Computed values

* AgCuBiO4 in No. 74: PBEsol+DMFT largest local d moment surviving at long times in the paramagnet 0.841 μ_B, max. d-shell μ_inst 0.942 μ_B
* CaNiPN, film with its surfaces parallel to the (100) planes, about 7 Å thick (on the ordered crystal's own axes): PBEsol+DMFT largest local d moment surviving at long times in the paramagnet 0.024 μ_B, max. d-shell μ_inst 0.769 μ_B, mass enhancement m*/m 1.026
* Ni2AuCu in No. 99, Pt_{Ni} defect (12-fold site), 1 in 16: PBEsol+DMFT largest local d moment surviving at long times in the paramagnet 0.373 μ_B, max. d-shell μ_inst 1.025 μ_B
* CrPt2Al in No. 123: PBEsol+DMFT largest local d moment surviving at long times in the paramagnet 3.960 μ_B, max. d-shell μ_inst 4.103 μ_B